{"compound": "polar orthorhombic (Pca21) Hf0.5Zr0.5O2 with Sc on 12.5% of the cation sites and compensating vacancies on 3.12% of the O sites", "system": "(001) film at 0% biaxial strain, one quasi-random Hf14Zr14Sc4O62 cell, single domain, axis 1 the long one and 3 along the polarization as counted from fluorite", "method": "GGA-PBEsol", "remark": "not checked against measurements", "second-order elastic constant C44 [GPa]": 66, "second-order elastic constant C55 [GPa]": 58, "second-order elastic constant C66 [GPa]": 89}
{"compound": "polar orthorhombic (Pca21) ZrO2 with Gd on 6.25% of the cation sites and compensating vacancies on 1.56% of the O sites", "system": "(111) film at +1% biaxial strain, one quasi-random Zr30Gd2O63 cell, single domain, axis 1 the long one and 3 along the polarization as counted from fluorite", "method": "r2SCAN+rVV10", "remark": "not checked against measurements", "second-order elastic constant C44 [GPa]": 72, "second-order elastic constant C55 [GPa]": 67, "second-order elastic constant C66 [GPa]": 102}
{"compound": "polar orthorhombic (Pca21) Hf0.5Zr0.5O2 with Ca on 3.12% of the cation sites and compensating vacancies on 1.56% of the O sites", "system": "one Zr16Hf15CaO63 quasi-random supercell as a single-domain (111) film, equibiaxial strain of -1%, Voigt axes set with 1 on the long axis and 3 on the polarization vector counted from the fluorite structure", "method": "r²SCAN", "remark": "not checked against measurements", "second-order elastic constant C44 [GPa]": 88, "second-order elastic constant C55 [GPa]": 84, "second-order elastic constant C66 [GPa]": 120}
{"compound": "Al-doped polar orthorhombic HfO2 (Pca2₁) with Al on 6.25% of cation sites, compensating vacancies on 1.56% of O sites, and the dopants filling adjacent cation planes normal to b in turn", "system": "0 GPa, relaxed Hf30Al2O63 supercell, single domain, 1-axis on the long axis, 3-axis on the polarization vector as defined from cubic fluorite", "method": "HSE", "remark": "not checked against measurements", "second-order elastic constant C44 [GPa]": 86, "second-order elastic constant C55 [GPa]": 58, "second-order elastic constant C66 [GPa]": 108}
{"compound": "polar orthorhombic (Pca21) ZrO2 with Y on 6.25% of the cation sites and compensating vacancies on 1.56% of the O sites", "system": "(111) film at -3% biaxial strain, one quasi-random Zr30Y2O63 cell, single domain, axis 1 the long one and 3 along the polarization as counted from fluorite", "method": "r²SCAN", "remark": "not checked against measurements", "second-order elastic constant C44 [GPa]": 75, "second-order elastic constant C55 [GPa]": 70, "second-order elastic constant C66 [GPa]": 109}
{"compound": "polar o-Hf0.5Zr0.5O2 co-doped on the cation sublattice with Al (6.25%) and Ta (6.25%)", "system": "σ = 0, Hf14Zr14Al2Ta2O64 SQS (one configuration), monodomain, direction 1 = longest axis, direction 3 = +P defined from the fluorite structure", "method": "r²SCAN", "remark": "not checked against measurements", "second-order elastic constant C44 [GPa]": 85, "second-order elastic constant C55 [GPa]": 70, "second-order elastic constant C66 [GPa]": 113}
{"compound": "polar orthorhombic (Pca21) Hf0.5Zr0.5O2 with Sc on 6.25% of the cation sites and compensating vacancies on 1.56% of the O sites", "system": "one Hf15Zr15Sc2O63 quasi-random supercell as a single-domain (111) film, equibiaxial strain of +3%, Voigt axes set with 1 on the long axis and 3 on the polarization vector counted from the fluorite structure", "method": "r2SCAN+rVV10", "remark": "not checked against measurements", "second-order elastic constant C44 [GPa]": 71, "second-order elastic constant C55 [GPa]": 36, "second-order elastic constant C66 [GPa]": 82}
{"compound": "polar o-Hf0.5Zr0.5O2 co-doped on the cation sublattice with Ca (6.25%) and W (6.25%)", "system": "σ = 0, Hf14Zr14Ca2W2O64 SQS (one configuration), monodomain, direction 1 = longest axis, direction 3 = +P defined from the fluorite structure", "method": "r²SCAN", "remark": "not checked against measurements", "second-order elastic constant C44 [GPa]": 84, "second-order elastic constant C55 [GPa]": 77, "second-order elastic constant C66 [GPa]": 115}
{"compound": "La:ZrO2 (polar Pca2_1, 12.5% cation substitution, adjacent cation planes ⊥ a filled in sequence, compensating vacancies on 3.12% of O sites)", "system": "0 GPa, relaxed Zr28La4O62 supercell, single domain, 1-axis on the long axis, 3-axis on the polarization vector as defined from cubic fluorite", "method": "r²SCAN", "remark": "not checked against measurements; a more distorted form of the stress-free polar phase is lower", "second-order elastic constant C44 [GPa]": 59, "second-order elastic constant C55 [GPa]": 51, "second-order elastic constant C66 [GPa]": 65}
{"compound": "polar o-HfO2 co-doped with cation-site Nb (3.12%) and anion-site N (1.56%)", "system": "σ = 0, Hf31NbO63N SQS (one configuration), monodomain, direction 1 = longest axis, direction 3 = +P defined from the fluorite structure", "method": "HSE", "remark": "not checked against measurements", "second-order elastic constant C44 [GPa]": 99, "second-order elastic constant C55 [GPa]": 91, "second-order elastic constant C66 [GPa]": 134}
{"compound": "polar orthorhombic (Pca21) HfO2 with Sr on 3.12% of the cation sites and compensating vacancies on 1.56% of the O sites", "system": "one Hf31SrO63 quasi-random supercell as a single-domain (111) film, equibiaxial strain of +3%, Voigt axes set with 1 on the long axis and 3 on the polarization vector counted from the fluorite structure", "method": "GGA-PBEsol", "remark": "not checked against measurements", "second-order elastic constant C44 [GPa]": 69, "second-order elastic constant C55 [GPa]": 39, "second-order elastic constant C66 [GPa]": 83}
{"compound": "polar orthorhombic (Pca21) ZrO2 with Y on 12.5% of the cation sites and compensating vacancies on 3.12% of the O sites", "system": "one Zr28Y4O62 quasi-random supercell as a single-domain (111) film, equibiaxial strain of 0%, Voigt axes set with 1 on the long axis and 3 on the polarization vector counted from the fluorite structure", "method": "DFT-LDA", "remark": "not checked against measurements; a more distorted form of the stress-free polar phase is lower", "second-order elastic constant C44 [GPa]": 66, "second-order elastic constant C55 [GPa]": 66, "second-order elastic constant C66 [GPa]": 99}
{"compound": "polar orthorhombic (Pca21) Hf0.25Zr0.75O2 with Ba on 6.25% of the cation sites and compensating vacancies on 3.12% of the O sites", "system": "σ = 0, Zr23Hf7Ba2O62 SQS (one configuration), monodomain, direction 1 = longest axis, direction 3 = +P defined from the fluorite structure", "method": "r2SCAN+rVV10", "remark": "not checked against measurements", "second-order elastic constant C44 [GPa]": 84, "second-order elastic constant C55 [GPa]": 78, "second-order elastic constant C66 [GPa]": 102}
{"compound": "polar orthorhombic (Pca21) HfO2 with Gd on 6.25% of the cation sites, Ce on 3.12% of the cation sites and compensating vacancies on 1.56% of the O sites", "system": "stress-free, one quasi-random Hf29Gd2CeO63 cell, single domain, axis 1 the long one and 3 along the polarization as counted from fluorite", "method": "DFT-LDA", "remark": "not checked against measurements", "second-order elastic constant C44 [GPa]": 87, "second-order elastic constant C55 [GPa]": 87, "second-order elastic constant C66 [GPa]": 120}
{"compound": "Hf0.5Zr0.5O2 (Pca2₁)", "system": "one Hf16Zr16O64 quasi-random supercell as a single-domain (001) film, equibiaxial strain of +3%, Voigt axes set with 1 on the long axis and 3 on the polarization vector counted from the fluorite structure", "method": "r2SCAN+rVV10", "remark": "not checked against measurements", "second-order elastic constant C44 [GPa]": 84, "second-order elastic constant C55 [GPa]": 57, "second-order elastic constant C66 [GPa]": 93}
{"compound": "polar orthorhombic ZrO2 whose cation sites are 6.25% Y and 3.12% Ge, with 1.56% of the O sites vacant to compensate", "system": "σ = 0, Zr29Y2GeO63 SQS (one configuration), monodomain, direction 1 = longest axis, direction 3 = +P defined from the fluorite structure", "method": "HSE", "remark": "not checked against measurements", "second-order elastic constant C44 [GPa]": 72, "second-order elastic constant C55 [GPa]": 62, "second-order elastic constant C66 [GPa]": 99}
{"compound": "polar orthorhombic (Pca21) Hf0.5Zr0.5O2 with Ga on 6.25% of the cation sites and compensating vacancies on 1.56% of the O sites", "system": "one Hf15Zr15Ga2O63 quasi-random supercell as a single-domain (001) film, equibiaxial strain of -2%, Voigt axes set with 1 on the long axis and 3 on the polarization vector counted from the fluorite structure", "method": "r2SCAN+rVV10", "remark": "not checked against measurements", "second-order elastic constant C44 [GPa]": 80, "second-order elastic constant C55 [GPa]": 82, "second-order elastic constant C66 [GPa]": 128}
{"compound": "ferroelectric orthorhombic (Pca2_1) Hf0.5Zr0.5O2 with 3.12% uncompensated oxygen vacancies (per O site)", "system": "one Hf16Zr16O62 quasi-random supercell as a single-domain (111) film, equibiaxial strain of +2%, Voigt axes set with 1 on the long axis and 3 on the polarization vector counted from the fluorite structure", "method": "r2SCAN+rVV10", "remark": "not checked against measurements", "second-order elastic constant C44 [GPa]": 85, "second-order elastic constant C55 [GPa]": 77, "second-order elastic constant C66 [GPa]": 117}
{"compound": "polar orthorhombic (Pca21) ZrO2 with La on 6.25% of the cation sites and compensating vacancies on 1.56% of the O sites", "system": "one Zr30La2O63 quasi-random supercell as a single-domain (111) film, equibiaxial strain of -1%, Voigt axes set with 1 on the long axis and 3 on the polarization vector counted from the fluorite structure", "method": "GGA-PBEsol", "remark": "not checked against measurements", "second-order elastic constant C44 [GPa]": 78, "second-order elastic constant C55 [GPa]": 75, "second-order elastic constant C66 [GPa]": 105}
{"compound": "polar orthorhombic (Pca21) ZrO2 with Mn on 6.25% of the cation sites and compensating vacancies on 3.12% of the O sites", "system": "σ = 0, Zr30Mn2O62 SQS (one configuration), monodomain, direction 1 = longest axis, direction 3 = +P defined from the fluorite structure", "method": "HSE", "remark": "not checked against measurements", "second-order elastic constant C44 [GPa]": 77, "second-order elastic constant C55 [GPa]": 67, "second-order elastic constant C66 [GPa]": 101}
{"compound": "polar orthorhombic (Pca21) Hf0.5Zr0.5O2 with Be on 3.12% of the cation sites and compensating vacancies on 1.56% of the O sites", "system": "one Zr16Hf15BeO63 quasi-random supercell as a single-domain (001) film, equibiaxial strain of 0%, Voigt axes set with 1 on the long axis and 3 on the polarization vector counted from the fluorite structure", "method": "DFT-LDA", "remark": "not checked against measurements", "second-order elastic constant C44 [GPa]": 85, "second-order elastic constant C55 [GPa]": 83, "second-order elastic constant C66 [GPa]": 119}
{"compound": "polar orthorhombic (Pca21) Hf0.5Zr0.5O2 with Sb on 6.25% of the cation sites and compensating vacancies on 1.56% of the O sites", "system": "σ = 0, Hf15Zr15Sb2O63 SQS (one configuration), monodomain, direction 1 = longest axis, direction 3 = +P defined from the fluorite structure", "method": "GGA-PBEsol", "remark": "not checked against measurements", "second-order elastic constant C44 [GPa]": 82, "second-order elastic constant C55 [GPa]": 81, "second-order elastic constant C66 [GPa]": 113}
{"compound": "polar orthorhombic (Pca21) HfO2 with Y on 18.8% of the cation sites and compensating vacancies on 4.69% of the O sites", "system": "σ = 0, Hf26Y6O61 SQS (one configuration), monodomain, direction 1 = longest axis, direction 3 = +P defined from the fluorite structure", "method": "r²SCAN", "remark": "not checked against measurements; the polar phase is strongly distorted", "second-order elastic constant C44 [GPa]": 75, "second-order elastic constant C55 [GPa]": 61, "second-order elastic constant C66 [GPa]": 82}
{"compound": "6.25 cat% Y-doped polar orthorhombic HfO2 (Pca21) with charge-compensating vacancies on 1.56% of the oxygen sites and dopants sequentially filling neighboring cation layers perpendicular to the c axis", "system": "0 GPa, relaxed Hf30Y2O63 supercell, single domain, 1-axis on the long axis, 3-axis on the polarization vector as defined from cubic fluorite", "method": "DFT-LDA", "remark": "not checked against measurements", "second-order elastic constant C44 [GPa]": 89, "second-order elastic constant C55 [GPa]": 91, "second-order elastic constant C66 [GPa]": 130}
{"compound": "polar orthorhombic HfO2 whose cation sites are 6.25% Al and 6.25% Sc, with 3.12% of the O sites vacant to compensate", "system": "σ = 0, Hf28Al2Sc2O62 SQS (one configuration), monodomain, direction 1 = longest axis, direction 3 = +P defined from the fluorite structure", "method": "DFT-LDA", "remark": "not checked against measurements; the polar phase is strongly distorted", "second-order elastic constant C44 [GPa]": 61, "second-order elastic constant C55 [GPa]": 63, "second-order elastic constant C66 [GPa]": 75}
{"compound": "polar orthorhombic (Pca21) Hf0.5Zr0.5O2 with Er on 6.25% of the cation sites and compensating vacancies on 1.56% of the O sites", "system": "one Hf15Zr15Er2O63 quasi-random supercell as a single-domain (111) film, equibiaxial strain of +2%, Voigt axes set with 1 on the long axis and 3 on the polarization vector counted from the fluorite structure", "method": "DFT-LDA", "remark": "not checked against measurements", "second-order elastic constant C44 [GPa]": 77, "second-order elastic constant C55 [GPa]": 64, "second-order elastic constant C66 [GPa]": 103}
{"compound": "polar orthorhombic (Pca21) ZrO2 with Ga on 6.25% of the cation sites and compensating vacancies on 1.56% of the O sites", "system": "one Zr30Ga2O63 quasi-random supercell as a single-domain (001) film, equibiaxial strain of 0%, Voigt axes set with 1 on the long axis and 3 on the polarization vector counted from the fluorite structure", "method": "r²SCAN", "remark": "not checked against measurements", "second-order elastic constant C44 [GPa]": 70, "second-order elastic constant C55 [GPa]": 54, "second-order elastic constant C66 [GPa]": 92}
{"compound": "polar orthorhombic (space group No. 29) ZrO2 with Ce on 12.5% of cation sites, the dopants arranged to fill adjacent cation planes normal to c in turn", "system": "0 GPa, relaxed Zr28Ce4O64 supercell, single domain, 1-axis on the long axis, 3-axis on the polarization vector as defined from cubic fluorite", "method": "HSE", "remark": "not checked against measurements", "second-order elastic constant C44 [GPa]": 83, "second-order elastic constant C55 [GPa]": 68, "second-order elastic constant C66 [GPa]": 106}
{"compound": "polar orthorhombic HfO2 whose cation sites are 6.25% La and 6.25% Al, with 3.12% of the O sites vacant to compensate", "system": "σ = 0, Hf28La2Al2O62 SQS (one configuration), monodomain, direction 1 = longest axis, direction 3 = +P defined from the fluorite structure", "method": "HSE", "remark": "not checked against measurements; the polar phase is strongly distorted", "second-order elastic constant C44 [GPa]": 69, "second-order elastic constant C55 [GPa]": 45, "second-order elastic constant C66 [GPa]": 79}
{"compound": "polar orthorhombic (Pca21) Hf0.5Zr0.5O2 with Gd on 12.5% of the cation sites and compensating vacancies on 3.12% of the O sites", "system": "one Hf14Zr14Gd4O62 quasi-random supercell as a single-domain (111) film, equibiaxial strain of +2%, Voigt axes set with 1 on the long axis and 3 on the polarization vector counted from the fluorite structure", "method": "r2SCAN+rVV10", "remark": "not checked against measurements; the polar phase is strongly distorted", "second-order elastic constant C44 [GPa]": 66, "second-order elastic constant C55 [GPa]": 50, "second-order elastic constant C66 [GPa]": 71}
{"compound": "polar orthorhombic (Pca21) HfO2 with La on 12.5% of the cation sites and compensating vacancies on 3.12% of the O sites", "system": "one Hf28La4O62 quasi-random supercell as a single-domain (001) film, equibiaxial strain of -2%, Voigt axes set with 1 on the long axis and 3 on the polarization vector counted from the fluorite structure", "method": "r²SCAN", "remark": "not checked against measurements; the polar phase is strongly distorted", "second-order elastic constant C44 [GPa]": 78, "second-order elastic constant C55 [GPa]": 67, "second-order elastic constant C66 [GPa]": 95}
{"compound": "polar o-HfO2 co-doped with cation-site La (6.25%) and anion-site F (3.12%)", "system": "σ = 0, Hf30La2O62F2 SQS (one configuration), monodomain, direction 1 = longest axis, direction 3 = +P defined from the fluorite structure", "method": "DFT-LDA", "remark": "not checked against measurements", "second-order elastic constant C44 [GPa]": 89, "second-order elastic constant C55 [GPa]": 89, "second-order elastic constant C66 [GPa]": 127}